Calculated properties

1. FeNi₄Rh in No. 38: r2SCAN nearest-neighbour Ni–Ni distance 2.49 angstrom, NN Fe–Ni separation 2.50 angstrom, NN Ni–Rh separation 2.51 angstrom
2. CaRhN in P4/mmm: r2SCAN modulus of rigidity 53.6 GPa, Young's modulus E 139 GPa, ν 0.30, mass density 5.40 g cm⁻³, bulk modulus of elasticity 90.3 GPa, Ranganathan–Ostoja-Starzewski anisotropy index 5.4